r²SCAN on HSE06 geometries run on monoclinic HfO2 (space group P21/c), Ca on Hf's site next to Zr on Hf's site, charge -1, spin 1/2, about C1 symmetry, nucleus: Hf with 7 O at 2.03 to 2.34 Å, 2.04 Å from the atom with the most spin (remark: this charge is never the stable one; the isotropic part lacks core polarization) finished: ¹⁷⁷Hf isotropic hyperfine parameter a_iso = -23.1 MHz, dipolar ¹⁷⁷Hf hyperfine coupling constant T (A∥ = a_iso + 2T) = -0.98 MHz